Simulation summary

Task: estimate the HSE result for triclinic Al<sub>2</sub>Ga<sub>2</sub>SeTe<sub>5</sub> (P1).
Answer: calculated band gap 1.85 eV

Q: What does r2SCANh give for orthorhombic HgMgS<sub>2</sub> (Pmc2<sub>1</sub>)?
A: The calculated smallest direct gap is 2.203 eV.